Simulation summary

ZnSc₄In₂SnS₁₂ (P2₁, No. 4) | r²SCAN | magnetic moment: 0.00 μB per atom
(CH₄)(S₈) (P2, No. 3) | r²SCAN+rVV10 | magnetic moment: 0.00 μB per atom
Mg₂Zn₇Sn₂TeO₁₆ (C2, No. 5) | HSE06 | magnetic moment: 0.00 μB per atom
Pt₁₀As₃Te₁₇ (P1, No. 1) | r²SCAN | magnetic moment: 0.00 μB per atom
AgBe₂AlO₄ (R3̄m, No. 166) | HSE06 | magnetic moment: 0.00 μB per atom
Dy₁₅Mg₂I₁₅Cl₃₂ (P1, No. 1) | optB86b-vdW (remark: 4f moments left out) | magnetic moment: 0.00 μB per atom
ZrCoGa2Al3 (Cmmm) | r²SCAN | magnetic moment: 0.00 μB per atom
Hf₂Ta₂Pb₂C₃ (R3̄m, No. 166) | r²SCAN | magnetic moment: 0.00 μB per atom
Ni5Ir2Al5Si3 (R3m) | r²SCAN | magnetic moment: 0.00 μB per atom
K₃₃OF₃₁ (R3m, No. 160) | r²SCAN+rVV10 | magnetic moment: 0.00 μB per atom
NaNb₆O₅(BO₃)₂ (P3̄m1, No. 164) | r²SCAN | magnetic moment: 0.00 μB per atom
Cs₅Nb₁₂O₃₂ (P2/m, No. 10) | r²SCAN | magnetic moment: 0.00 μB per atom
LaCu₃Ni₄O₁₂ (Im3̄, No. 204) | r²SCAN | magnetic moment: 0.20 μB per atom
Y₂Te₂O₇ (P2/c, No. 13) | r²SCAN | magnetic moment: 0.00 μB per atom
Sr₇Mg₅Cd₁₂As₁₆ (Cm, No. 8) | r²SCAN | magnetic moment: 0.00 μB per atom
Pd₁₃S₄ (P4̄2m, No. 111) | r²SCAN | magnetic moment: 0.00 μB per atom
alpha-diiron trioxide (R3̄c, No. 167) | r²SCAN+U+rVV10 | magnetic moment: 0.00 μB per atom [lab value: saturation moment per atom = 0.002 μB (α (hematite), in a saturating field, along perpendicular to [111], weak ferromagnetic moment of canted antiferromagnet)]
GaCrSiO₅ (Pnma, No. 62) | r²SCAN | magnetic moment: 0.00 μB per atom
WReSi₄ (Cmmm, No. 65) | r²SCAN | magnetic moment: 0.00 μB per atom
Nb₁₆Sn₅C₁₂ (P6̄m2, No. 187) | r²SCAN | magnetic moment: 0.00 μB per atom
Ca₂Lu₆Hf₂Te₁₅ (P1̄, No. 2) | r²SCAN | magnetic moment: 0.00 μB per atom
CoAuO₂ (P6₃/mmc, No. 194) | r²SCAN | magnetic moment: 0.00 μB per atom
TiAl₂Si (I4̄m2, No. 119) | r²SCAN | magnetic moment: 0.00 μB per atom
NaBi₇Cu₇RuO₈Se₈ (Pm, No. 6) | HSEsol (remark: the magnetic order is undecided) | magnetic moment: 0.00 μB per atom
SnV₂I₆ (R3m, No. 160) | r²SCAN+rVV10 | magnetic moment: 0.67 μB per atom
M-yttrium orthoniobate | LDA | magnetic moment: 0.00 μB per atom
Cs₂MgTe₂ (Pnnm, No. 58) | r²SCAN+rVV10 | magnetic moment: 0.00 μB per atom
Ni₃Si₅P (Imm2, No. 44) | r²SCAN | magnetic moment: 0.00 μB per atom
(As4SeS2)(As4S3)2 (P-1) | r²SCAN+rVV10 | magnetic moment: 0.00 μB per atom
BaLa₁₅Ni₈O₃₂ (P1, No. 1) | r²SCAN+U | magnetic moment: 0.05 μB per atom
AgCuAl₂Te₄ (I4̄, No. 82) | r²SCAN+rVV10 | magnetic moment: 0.00 μB per atom
Li₂Cu₂Al (R3̄m, No. 166) | r²SCAN | magnetic moment: 0.00 μB per atom